r²SCAN+rVV10 and HSE06 run on VO₃ (vanadium oxide) (C2/m) finished: ε∞ = 3.69, ionic dielectric constant = 9.19, refractive index = 1.92, refractive index anisotropy (Δn) = 0.462, reflectivity below the band gap = 0.099, αe = 6.14 Å³ per formula unit